the product complex of the gas-phase reaction Hf(N(CH3)2)4 + C6H5OH → Hf(OC6H5)(N(CH3)2)3 + HN(CH3)2 (singlet; second reactant: a molecular model of a phenolic hydroxyl; surface modeled: an oxidised carbon mask, or a resist) was studied in PW6B95-D3(BJ)//ωB97X-D3(BJ) (remark: not checked against measurements), where its enthalpy minus the summed enthalpies of the isolated reactants, all at 298 K equals -151.6 kJ/mol.

Within RPBE, an ordered alloy formed by replacing 1 out of every 16 Mo atoms with Cr in molybdenum (Mo) [Im-3m, #229] (Mo₁₅Cr cell in Pm-3m, no net charge, uniaxial-stress tension in [100], other stress components zero) is found to have a tensile stress (true) at 1% extension of 3.69 GPa, a tensile stress (true) at 2.5% extension of 8.74 GPa, a tensile stress (true) at 5% extension of 15.9 GPa, a tensile stress (true) at 7.5% extension of 21.5 GPa, a tensile stress (true) at 10% extension of 25.4 GPa and a tensile stress (true) at 11.2% extension of 26.2 GPa.

Within harmonic transition-state theory on optB88-vdW//rev-vdW-DF2, the reaction Ir(C2H4)2(acac)* → Ir(CH3C(O)CC(CH3)O)(C2H4)2* + H* on Ir(211) precovered with 4.4 Al per nm² (1.82 nm² cell, acac: acetylacetonate) (remark: the same calculation in rev-vdW-DF2 missed its lab check on clean surfaces' barriers; the barrier may be far too high, as the path may not begin at the reactant's lowest pose; may be too fast, as any rise to the separated fragments isn't counted) is found to have a log10 of the reactive sticking coefficient at 300 °C of 0.0.

Within r2SCAN, an O atom (bonded to 1 Ga and 3 Zn; to 3 Zn without the defect; 3.78 Å from the defect) at interstitial H (charge -1; as a hydroxyl; nearest metals Zn at 2.4 Å, Zn at 2.5 Å, Zn at 2.6 Å, Zn at 2.6 Å and Zn at 2.8 Å) in amorphous Ga-Zn mixed oxide with a molar Ga-to-Zn ratio of 1:5 (remark: such values missed their lab check; a learned potential made the glass; it may ionize in a larger cell; metals trap two of the electrons, and in HSE06 such forms are almost never as stable as charge +1; includes a lasting rearrangement of the glass) is found to have a ¹⁷O quadrupole coupling constant (C_Q) of -2.53 MHz and a quadrupolar asymmetry parameter ηQ of 0.60.

A lithium substitutional on tantalum (Li_Ta) in hexagonal tantalum(III) nitride (TaN) [P-62m, #189] (lowest-energy inequivalent site, rich limits bounded by the elemental phases or spontaneous vacancy formation, competing compounds not considered) was studied in optB86b-vdW on r2SCAN geometries (remark: not checked against measurements; may not be converged with the cell's size), where its solution energy of Li under Ta-rich conditions, relative to bulk Li equals 0.66 eV and its solution energy of Li under N-rich conditions, relative to bulk Li equals -2.02 eV.

The band of the O-H stretch of weakly hydrogen-bonded OH bonded to Si (the higher in wavenumber of 2 such; one mode per cell) at the reacting site before the step Ga-O-H* + HfCl4 → Ga-O-HfCl3* + HCl (earlier: GaMe3 binds at O-H and loses Me as CH4, then H2O replaces the grafted group's Me with OH, releasing CH4 (twice)) on α-cristobalite SiO₂(101) with a single-silanol density of 4.9 nm⁻² (lateral cell size 1.6 nm²) was studied in PBEsol (remark: such values missed their lab check in r2SCAN+rVV10; another conformer than in r2SCAN+rVV10), where its harmonic vibrational frequency equals 3603 cm^-1.

Within r2SCAN, the oxygen-chlorine pair (O_S–Cl_S) in 2H-moly disulfide (2H polytype, at the measured lattice, charge 0, Cs symmetry, local vibrational mode: the 2nd highest of 3) is found to have a harmonic wavenumber shift Δν on substituting ¹⁸O for ¹⁶O at the defect's oxygen site of -23.5 cm^-1.

Within r2SCAN, a Zn atom (bonded to 4 O; 3.98 Å from the defect) at an O vacancy (charge 0; the missing O was bonded to 4 Zn; nearest metals Zn at 1.6 Å, Zn at 1.9 Å, Zn at 1.9 Å, Zn at 3.0 Å and In at 3.6 Å) in amorphous phase of In-Ga-Zn-O with 1:1:4 cation stoichiometry (remark: such values missed their lab check; a learned potential made the glass) is found to have a ⁶⁷Zn quadrupolar coupling constant C_Q of 22.1 MHz and a quadrupolar asymmetry parameter ηQ of 0.58.

The strontium-nitrogen pair (Sr_Hf–N_O) in ordered Hf₀.₅Zr₀.₅O₂ [Pc, #7] (polar orthorhombic phase, Hf and Zr in alternate (001) planes, charge 0, spin 1/2, on the O site with 2 Hf and 1 Zr at a mean 2.11 Å, about C1 symmetry, nucleus: O with 2 Zr at 2.06 to 2.18 Å and 1 Hf at 2.13 Å, 2.68 Å from the atom with the most spin) was studied in HSE06, where its p-projected spin magnetization within the atom's PAW sphere equals 0.023 electrons.

Al-terminated Ni₂Al₃(10-11) slab carrying adsorbed Al(N(CH₃)₂)F₂ was studied in rev-vdW-DF2, where its nearest-neighbour distance from adsorbate Al to surface Al equals 2.52 Å, its d_min(N–Al), adsorbate N to surface Al equals 2.02 Å, its d_min(F–Al), adsorbate F to surface Al equals 1.88 Å, its Al-N bond length of the adsorbed species equals 1.99 Å, its C-N bond length of the adsorbed species equals 1.49 Å and its maximum Al–F bond distance in the adsorbate equals 1.86 Å.

orthorhombic Pca2_1 HfO₂ with Al and Gd on 6.25% and 6.25% of the cation sites and compensating V_O on 3.12% of the O sites (fully relaxed, one Hf₂₈Al₂Gd₂O₆₂ special quasirandom structure (SQS), single-domain, x_1 along the long axis and x_3 along P, with P referenced to fluorite) was studied in PBEsol (remark: not checked against measurements; the polar phase is strongly distorted; functionals disagree widely), where its e33 piezoelectric coefficient equals -0.71 C m⁻².

Within HSE06, a gold substitutional on gallium (Au_Ga) in gallium monophosphide (GaP) is found to have a r_min(Au–P), charge state q = 0 of 2.36 Å, a magnitude of the Au displacement from its lattice site for defect charge 0 of 0.15 Å, a r_min(Au–P), charge state q = -1 of 2.38 Å, a magnitude of the Au displacement from its lattice site for defect charge -1 of 0.07 Å, a r_min(Au–P), charge state q = -2 of 2.36 Å and a magnitude of the Au displacement from its lattice site for defect charge -2 of 0.06 Å.